First-principles data

bare (0001)-oriented β-Si₃N₄ surface, surface N atom (bonded to 2 Si, and to C of the adsorbate; 0.2 Å below the adsorbate-free surface's top heavy atom) beside reacted hexafluorobutadiene (split into C2F3 (on N and Si), C2F2 (on N and Si) and F (on Si)), coverage 0.67 per nm² by r2SCAN+rVV10 (remark: the surface is metastable, as it has a lower form; other products may be lower) -> shortest bond length N-Si 1.87 Å, longest bond length N-Si 1.88 Å, bond length N-C (to the adsorbate) 1.28 Å